We ran r2SCAN+rVV10//rev-vdW-DF2 on Co/Si-terminated CoSi(100) with adsorbed B2 (remark: the same calculation in rev-vdW-DF2 missed its lab check; the surface itself rearranges; the slab's lower magnetic state isn't used) and found that its formation energy (reference species: BH$_{3}$(g), H$_{2}$(g)) is -1.70 eV.

When HfCl4 adsorbed on a full inhibitor layer of butanal (bound by butanal → C4H7O* + H*; 3.8 per nm²) on bare C54-TiSi2(001) (1.57 nm² cell) is calculated with transition-state theory on optB88-vdW//r2SCAN+rVV10 (remark: not checked against measurements; the inhibitors move aside, over an unknown barrier; the slab has a lower form; with estimated vibrations), the k$_{B}$ T² d ln k$_{des}$/dT for molecular desorption at 250 °C is 1.50 eV, the log10 of the rate coefficient for molecular desorption in s⁻¹ at 150 °C is -0.2, the log10 of the rate coefficient for molecular desorption in s⁻¹ at 250 °C is 3.2 and the log10 of the rate coefficient for molecular desorption in s⁻¹ at 350 °C is 5.5.

We ran HSE06-D3(BJ)//r2SCAN+rVV10 on the reaction [C2H5S]* + HfCp(NMe2)3 → NMe2* + [C2H5S]Hf(C5H5)(NMe2)2 (HfCp(NMe2)3 = (cyclopentadienyl)tris(dimethylamido)hafnium) at a full inhibitor layer of ethanethiol (bound by EtSH + OH* → C2H5S* + H2O; 3.3 per nm²), less one molecule per cell, on a-HfO$_{2}$ (6.7 OH/nm²) (slab cell with a surface area of 1.19 nm²) (remark: not checked against measurements; one patch of a glass that a learned potential made) and found that its ΔE$_{r}$ for forming the adsorbed products from the non-interacting reactants is -1.10 eV.

We ran rev-vdW-DF2//r2SCAN+rVV10 on the reaction [C2H5O]* + HfI4 → I* + [C2H5O]HfI3 at a full inhibitor layer of ethanol (bound by EtOH → C2H5O* + ½ H2; 6.7 per nm²) on clean W(110) (slab cell with a surface area of 1.48 nm²) (remark: not checked against measurements; a lower path may exist; from a constrained structure, not a true saddle) and found that its apparent barrier (transition state vs. separated reactants) is 0.29 eV and its reaction barrier from the adsorbed state is 0.82 eV.